First-principles data

Within transition-state theory on optB88-vdW//r2SCAN+rVV10, the reaction Si3H8 → SiH2(SiH3)* + SiH3* (opening one of the surface's Si-O bonds) on dried amorphous SiO$_2$ surface exposing strained Si sites (free OH density 1.4 nm⁻²) (1.45 nm² slab cell, gas phase at 10 Pa) (remark: r2SCAN+rVV10 missed its lab check on sticking probabilities; one patch of a glass that a learned potential made; the slab has a lower form; with estimated vibrations) is found to have a log10(net TOF / s⁻¹) at 150 °C, without competing reactions of -7.3, a log10(net TOF / s⁻¹) at 250 °C, without competing reactions of -6.2, a log10(net TOF / s⁻¹) at 350 °C, without competing reactions of -5.4 and a log10(net TOF / s⁻¹) at 450 °C, without competing reactions of -4.9.
gas-phase SnH$_3$⁺ production via e⁻ + SnH$_3$(SiH$_3$) → SnH$_3$⁺ + SiH$_3$ + 2e⁻ was studied in r2SCAN-D4//ωB97X-D3(BJ) (remark: not checked against measurements), where its reaction threshold energy from thermochemistry at 0 K equals 10.39 eV.